{"compound": "lithium gallium ditelluride", "space_group": "No. 160", "method": "rev-vdW-DF2", "cell volume per atom [Å^3/atom]": 30}
{"compound": "hcp rhenium", "space_group": "No. 194", "system": "+1.6% [11̄00] uniaxial strain", "method": "r2SCAN", "remark": "without LO-TO splitting", "highest-frequency Γ mode without LO–TO splitting [cm-1]": 111}
{"compound": "niobia", "space_group": "No. 55", "system": "+1% [010] uniaxial strain", "method": "PBEsol", "lowest q = 0 optical phonon frequency ν_opt (minus sign if imaginary) [cm-1]": 47.17, "⟨ε_∞⟩": 4.424, "static refractive index n(0) averaged over directions": 2.103, "experiment": "unstrained Nb2O5 (B, C2/c): refractive index = 2.64 (at 632.8 nm)"}
{"compound": "Sc₂InAl₂N₅", "space_group": "No. 71", "system": "-3% [100] uniaxial strain", "method": "r2SCAN+rVV10", "calculated minimum direct band gap [eV]": 1.731}
{"compound": "TaNbN", "space_group": "No. 8", "system": "+1.6% [100] uniaxial strain", "method": "r2SCAN", "cell volume per atom [Å^3/atom]": 13}
{"compound": "Ni2MnIn", "space_group": "Fm-3m", "method": "PBE", "remark": "without LO-TO splitting", "highest-frequency Γ mode without LO–TO splitting [cm-1]": 215}
{"compound": "Sn3As4", "space_group": "P63/m", "method": "PBE", "electronic density of states near the Fermi level (within about 0.4 eV) [states/eV per atom]": 0.308}
{"compound": "lithium gallium oxide", "space_group": "No. 141", "method": "PBE", "ρ_calc [g/cm3]": 4.996, "mean NN distance [Å]": 1.989, "lattice constant a [Å]": 4.087, "cell parameter along the c axis [Å]": 8.648, "⟨d_NN⟩ (Ga site, 6-fold coordination) [Å]": 2.025, "experiment": "LiGaO2 (orthorhombic, class 2mm, Pna21): density = 4.19 g/cm³"}